DFT results

compound  space group  system  method  result
UWB4  Cmmm  neutral B vacancy (site 1 of 3), 24-atom cell  r²SCAN  average DOS within approximately ±0.4 eV of the Fermi level 0.570 states/eV per atom; electron spin polarization in an energy window around E$_F$ 27.24 %; maximum spin magnetic moment on a single atom 1.601 μB
B11 TiAu  P4/nmm  Zr substituting for Au, 12.5% Zr  HSEsol  average DOS within approximately ±0.4 eV of the Fermi level 0.512 states/eV per atom